Computed values

Q: What does LDA give for a (111) SrTiO3/SrZrO3 perovskite SL (alternating 1 and 1 cation planes, zero stress) (remark: not checked against measurements)?
A: The total energy relative to the perovskite end members (0.5 SrTiO3 + 0.5 SrZrO3) is 70.1 meV per formula unit.